Calculated properties

## SrLaNi4P4 [P4/nmm]
r2SCAN results
net moment: 0.00 μB per atom

## Na7P5O16 [P1]
r2SCAN results
electronic permittivity: 2.17

## CaGaAlAs2 [R3m]
r²SCAN+rVV10 results
volume: 22.8 Å³ per atom

## NiHfS2 [R3m]
r²SCAN+rVV10 results
energy of formation: -1.20 eV per atom